First-principles data

When RbCsH₂Se₂ (P1) is calculated with hybrid DFT (HSE06), the ΔE_mix vs. P1̄ CsHSe and P1̄ RbHSe is 5.873 meV atom⁻¹.